Within a fit to the RPA's screening (on r²SCAN's bands), Ca5Si2N6 (space group C2/m, #12) is found to have a range-separation parameter μ of 1.36 Å⁻¹.
GaNaCs2I6 (space group Fm-3m, #225) was studied in a fit to the RPA's screening (on r²SCAN's bands), where its range-separation parameter μ equals 1.13 Å⁻¹.
Within a fit to the RPA's screening (on r²SCAN's bands), RbHS (space group P21/m, #11) is found to have a range-separation parameter μ of 1.19 Å⁻¹.
Na2CsBAs2 (space group I4/mmm, #139) was studied in a fit to the RPA's screening (on r²SCAN's bands), where its range-separation parameter μ equals 1.07 Å⁻¹.
CdHg2Cl4 (space group C2/m, #12) was studied in a fit to the RPA's screening (on r²SCAN's bands), where its range-separation parameter μ equals 1.26 Å⁻¹.
Within a fit to the RPA's screening (on r²SCAN's bands), LiAgBr2 (space group P-4m2) is found to have a range-separation parameter μ of 1.19 Å⁻¹.
AgLi2Na2Cl5 (space group Immm, #71) was studied in a fit to the RPA's screening (on r²SCAN's bands), where its range-separation parameter μ equals 1.29 Å⁻¹.